Calculated properties

DFT (PBEsol) predicts that ZrN [Fm-3m] (under uniaxial tension along [110], all other stress components relaxed) (remark: past the first instability in r2SCAN) has a tensile stress (true) at 37.5% extension of 49.4 GPa, a tensile stress (true) at 40% extension of 48.9 GPa and a tensile stress (true) at 42.5% extension of 48.1 GPa. RPBE predicts that GaSb [F-43m] (uniaxial strain ⊥ (110), zero transverse strain) has a tensile stress (true) at 18% extension of 7.84 GPa, a tensile stress (true) at 21% extension of 8.15 GPa, a tensile stress (true) at 24% extension of 8.20 GPa, a tensile stress (true) at 27% extension of 8.09 GPa and a tensile stress (true) at 30% extension of 7.85 GPa. DFT (PBEsol) gives AlAs [F-43m] (under uniaxial tension along [221], all other stress components relaxed) a tensile stress (true) at 15% extension of 12.7 GPa, a tensile stress (true) at 17.5% extension of 13.7 GPa, a tensile stress (true) at 20% extension of 14.2 GPa and a tensile stress (true) at 22.5% extension of 13.9 GPa. RPBE gives NaCl [Fm-3m] (in tension along [110], other stresses relaxed) (remark: past the first instability in r2SCAN) a tensile stress (true) at 21.2% extension of 3.42 GPa, a tensile stress (true) at 21.9% extension of 3.43 GPa, a tensile stress (true) at 22.5% extension of 3.46 GPa, a tensile stress (true) at 23.1% extension of 3.47 GPa, a tensile stress (true) at 23.8% extension of 3.48 GPa and a tensile stress (true) at 24.4% extension of 3.49 GPa. RPBE predicts that NbAl3 [I4/mmm] (D0₂₂, [111] uniaxial-stress tension (transverse and shear stresses zero)) (remark: past the first instability in r2SCAN) has a tensile stress (true) at 15% extension of 19.6 GPa, a tensile stress (true) at 17.5% extension of 20.0 GPa, a tensile stress (true) at 20% extension of 20.1 GPa, a tensile stress (true) at 22.5% extension of 20.1 GPa, a tensile stress (true) at 25% extension of 20.1 GPa and a tensile stress (true) at 27.5% extension of 19.8 GPa. DFT (PBEsol) predicts that an ordered substitutional alloy with Hf occupying 1/16 of the W sites in W [Im-3m] (charge-neutral W15Hf cell with Pm-3m symmetry, uniaxial tensile loading along [100], all other stress components relaxed to zero) has a tensile stress (true) at 1% extension of 4.16 GPa, a tensile stress (true) at 2.5% extension of 9.87 GPa, a tensile stress (true) at 5% extension of 17.4 GPa, a tensile stress (true) at 7.5% extension of 22.8 GPa, a tensile stress (true) at 10% extension of 26.7 GPa and a tensile stress (true) at 12.5% extension of 28.9 GPa. DFT (PBEsol) predicts that Co [P6_3/mmc] (uniaxial strain ⊥ (10-10), zero transverse strain) (remark: past the first instability in PBEsol) has a tensile stress (true) at 33% extension of 38.1 GPa and a tensile stress (true) at 36% extension of 37.1 GPa. RPBE gives an ordered substitutional alloy with Bi occupying 1/16 of the Ge sites in Ge [Fd-3m] (F-43m Ge15Bi cell, zero net charge, [111] tensile loading, transverse and shear stresses relaxed) a tensile stress (true) at 15% extension of 8.52 GPa, a tensile stress (true) at 16.2% extension of 8.63 GPa, a tensile stress (true) at 17% extension of 8.63 GPa, a tensile stress (true) at 17.5% extension of 8.55 GPa, a tensile stress (true) at 18.1% extension of 8.50 GPa and a tensile stress (true) at 18.8% extension of 8.06 GPa. DFT (PBEsol) predicts that an ordered substitutional alloy with Bi occupying 1/8 of the As sites in GaAs [F-43m] (F-43m Ga8As7Bi cell, zero net charge, [111] tensile loading, transverse and shear stresses relaxed) has a tensile stress (true) at 15% extension of 11.2 GPa, a tensile stress (true) at 16.2% extension of 11.1 GPa and a tensile stress (true) at 17.5% extension of 10.8 GPa. r2SCAN meta-GGA predicts that an ordered alloy with Pb on 1 of 16 Mo sites in Mo [Im-3m] (neutral Mo15Pb cell of symmetry Pm-3m, in tension along [100], other stresses relaxed) has a tensile stress (true) at 15% extension of 21.7 GPa and a tensile stress (true) at 17.5% extension of 20.7 GPa. RPBE predicts that Pd [Fm-3m] (under uniaxial tension along [100], all other stress components relaxed) (remark: past the first instability in r2SCAN) has a tensile stress (true) at 22.5% extension of 17.8 GPa, a tensile stress (true) at 25% extension of 18.8 GPa, a tensile stress (true) at 27.5% extension of 19.6 GPa, a tensile stress (true) at 30% extension of 20.1 GPa, a tensile stress (true) at 32.5% extension of 20.3 GPa and a tensile stress (true) at 35% extension of 20.4 GPa. RPBE gives an ordered substitutional alloy with Re occupying 1/16 of the Ru sites in Ru [P6_3/mmc] (P-6m2 Ru15Re cell, zero net charge, [0001] tensile loading, transverse and shear stresses relaxed) a tensile stress (true) at 10.5% extension of 39.5 GPa, a tensile stress (true) at 11.1% extension of 39.8 GPa, a tensile stress (true) at 12.5% extension of 38.9 GPa and a tensile stress (true) at 15% extension of 36.1 GPa. r2SCAN meta-GGA predicts that NbN [Fm-3m] (in uniaxial strain normal to (110), lateral lattice held) (remark: in r2SCAN the structure is unstable, or nearly so, even before it's strained) has a tensile stress (true) at 1.2% extension of 5.54 GPa, a tensile stress (true) at 3% extension of 13.1 GPa, a tensile stress (true) at 6% extension of 22.9 GPa, a tensile stress (true) at 9% extension of 29.9 GPa, a tensile stress (true) at 12% extension of 33.7 GPa and a tensile stress (true) at 15% extension of 35.8 GPa. r2SCAN meta-GGA gives TiN [Fm-3m] (uniaxial strain ⊥ (111), zero transverse strain) (remark: past the first instability in r2SCAN) a tensile stress (true) at 12% extension of 51.8 GPa. RPBE gives CaO [Fm-3m] (under uniaxial tension along [111], all other stress components relaxed) (remark: past the first instability in r2SCAN) a tensile stress (true) at 50% extension of 43.1 GPa. DFT (PBEsol) predicts that HfN [Fm-3m] (under uniaxial tension along [111], all other stress components relaxed) has a tensile stress (true) at 1% extension of 3.32 GPa, a tensile stress (true) at 2.5% extension of 8.17 GPa, a tensile stress (true) at 5% extension of 15.8 GPa, a tensile stress (true) at 7.5% extension of 23.5 GPa, a tensile stress (true) at 10% extension of 31.3 GPa and a tensile stress (true) at 12.5% extension of 39.1 GPa. RPBE gives CoSi [P2_13] (B20 structure, [100] uniaxial tensile loading, lateral stresses relaxed to zero) a tensile stress (true) at 30% extension of 20.6 GPa.